The Mo_i defect in baddeleyite-type HfO2 was studied in G₀W₀@r2SCAN + r2SCAN relaxation energies (remark: a lower state may be missing; less sure for a partly filled d or f shell; an unsure finite-size correction; the carriers may be the host's own; a charge may not be stable; the host's gap may be too narrow; not converged with the cell's size; not checked against measurements), where its transition level above valence band (+6/+5) equals 0.41 eV.